DFT results

scalar-relativistic MP2 predicts that an isolated pair of neutral Xe atoms (lowest electronic state found, relative to the separate atoms) (remark: the same calculation in r2SCAN missed its lab check on noble gases' repulsion below 80 eV) has an interaction energy at a separation of 2.4 Å of 5.809 eV, an interaction energy at a separation of 2.6 Å of 3.267 eV, an interaction energy at a separation of 2.8 Å of 1.791 eV, an interaction energy at a separation of 3 Å of 0.949 eV, an interaction energy at a separation of 3.25 Å of 0.401 eV and an interaction energy at a separation of 3.5 Å of 0.147 eV.
DFT-r2SCAN gives a neutral lattice vacancy in W in Pm-3n (remark: not checked against measurements) an energy of formation of 3.76 eV.
rev-vdW-DF2 gives SiN(CH3)2 adspecies on the Si termination of tetragonal MoSi2(112) (remark: some starts fell apart, so it may be short-lived) a net Bader charge of the adsorbate of -0.33 e, an adsorption-induced work function change at a coverage of one adsorbate per 1.24 nm² of -0.60 eV and a highest harmonic vibrational frequency of the adsorbate of 3017 cm^-1.
DFT-r2SCAN predicts that O vacancy near the amorphous Al2O3/amorphous InGa3Zn2O8 interface (layer: amorphous Al2O3, distance from interface 2: 3.1 Å, bonded atoms: 3 Al) (remark: one site in one model; one charge is only metastable; a lower structure may be missing; the same calculation in HSE06 missed its lab check) has a (+2/+1) charge transition level above the VBM of amorphous InGa3Zn2O8 of 3.47 eV and a (+2/0) charge transition level above the VBM of amorphous InGa3Zn2O8 of 3.10 eV.
HSE06 on r2SCAN geometries gives a Zn atom (bonded to 4 O at 1.91 to 1.97 Å) in amorphous In-Zn oxide (In:Zn = 1:1) (defect-free, quenched sample 4) (remark: such values missed their lab check; a learned potential made the glass) a nuclear quadrupole coupling constant C_Q of ⁶⁷Zn of 24.4 MHz.
harmonic transition-state theory on r2SCAN+rVV10//rev-vdW-DF2 predicts that decomposition of surface-bound SiI to I* and Si* on Si-terminated TaSi2 (10-12) (remark: the same calculation in rev-vdW-DF2 missed its lab check on barriers; the surface itself rearranges; the saddle is mainly another motion than the bond's breaking) has a log10 k_b (s⁻¹ per site, unit coverages) at 300 °C of 5.3.
rev-vdW-DF2 gives CH3CNCH3 adsorbed on Al-terminated θ-CuAl2(001) (remark: this method missed its lab check) a ΔE_form with CH4, NH3 and H2 gases as the energy reference of 2.17 eV.
PBE0-D3(BJ)//ωB97X-D3(BJ) predicts that the gas-phase ligand-exchange reaction MoO2F2 + BH3 → MoH(O)2F + BH2F (remark: not checked against measurements) has a ΔH_r(T = 298 K) of -24.2 kJ/mol.
RPBE on rescaled r2SCAN geometries predicts that an isolated [111] wire in vacuum, 0.77 nm in diameter, of Ag in Fm-3m (19 atoms/cell) (remark: this method missed its lab check on elements' work functions) has a WF of 4.08 eV.
DFT (LDA) gives 4L WSe2 (AbA/BcB/AbA/BcB) (sites labeled bottom to top, uppercase for anions and lowercase for cations) (remark: not checked against measurements; the LDA lacks long-range dispersion) an interlayer binding energy per unit area per interface of 12.45 meV Å⁻².
ωB97X-D3(BJ) gives the post-reaction complex for the gas-phase ligand metathesis Rh(CH2CHCH2)3 + SiH2I2 → Rh(CH2CHCH2)2I + SiH2ICH2CHCH2 (singlet spin state) a Si–C separation for the bond created by the reaction of 1.87 angstrom and a MBO of the Si–C bond that forms in the reaction of 1.07.
DD-RSH-CAM predicts that Mg incorporated on the Y sublattice in C-type Y2O3 (at the 24d position, 6 × O at ⟨d⟩ = 2.28 Å) (remark: a charge may not be stable; this method missed its lab check on levels) has a ZPL (e⁻ capture at q = 0) of 4.79 eV, a reorganization energy for electron capture by the q = 0 defect of 1.48 eV, a mean phonon energy ħω for electron capture at q = 0 of 49 meV, a lower bound on the Huang–Rhys factor S for electron capture in charge state 0 of 30.4, a classical barrier height E_b for radiationless electron capture at defect charge 0 of 1.85 eV and an E_em (radiative e⁻ capture, initial charge 0) of 3.31 eV.
HSE06 ΔSCF gives a Si atom (bonded to 1 N at 1.72 Å and 3 Si at 2.34 to 2.42 Å; bonded to the added N; 0.7 Å into the Si from the interface) at a Si dangling bond (backed by three Si, a model of the Pb1 centre) with added NH2 (charge 0; 0.6 Å into the amorphous SiO2 from the interface) in a stack of SiO2 layer on the (001) surface of silicon (remark: atoms' shifts narrowly missed their lab check; one small model of the interface; the frozen core made Si's shifts 12% too large in test molecules) a Si 2p CLS vs. the same atom with the defect absent of 0.24 eV.
HSE06 on r2SCAN geometries gives a Zn atom (neighbours O at 1.92, 1.95, 1.95 and 2.18 Å; nearest metal Zn at 2.84 Å; 3.42 Å from the defect) at an O vacancy (charge +2; the missing O was bonded to 4 Zn; nearest metals Zn at 2.3 Å, Zn at 2.7 Å, Zn at 2.8 Å, Zn at 3.4 Å and Zn at 3.7 Å) in amorphous Ga-Zn-O with Ga:Zn = 1:5 (remark: such values missed their lab check; a learned potential made the glass) a nuclear quadrupole coupling constant C_Q of ⁶⁷Zn of 29.0 MHz and an EFG asymmetry parameter η of 0.09.
r2SCAN-D4//ωB97X-D3(BJ) predicts that the gas-phase dissociation GeMe3(NMe2) → GeMe2(NMe2) + CH3 (remark: not checked against measurements) has a ΔE_diss(0 K) of 2.96 eV.
r2SCAN+rVV10 gives P42/nmc-phase Hf0.5Zr0.5O2 whose cation sites are 6.25% Sr and whose O sites are 3.12% vacant, the vacancies compensating the dopant (0% biaxial strain relative to the polar phase's (111) plane, lowest-energy orientation for this phase, one Hf15Zr15Sr2O62 SQS cell) (remark: not checked against measurements; the tetragonal cell is distorted, and is tetragonal only on average) a direction-averaged optical permittivity of 4.80.